We ran DFT (r2SCAN) on PbCl2-type BaI2 (biaxial ε∥ = +4.5%, (001) plane) (remark: without LO-TO splitting) and found that its highest-frequency Γ mode without LO–TO splitting is 102 1/cm.